First-principles data

Task: estimate the DFT-r2SCAN result for CsBaH3 in Pm-3m.
Answer: D_calc 3.257 g/cm^3, nearest-neighbor distance averaged over all atoms 2.807 Å, unit-cell edge length a 5.184 Å and mean distance between the barium site and the 6 closest atoms 2.592 Å

Q: What does DFT-r2SCAN give for BeCd5Te6 in P3m1 (+2.4% biaxial strain in the (11-20) plane)?
A: The me* is 0.11 mₑ.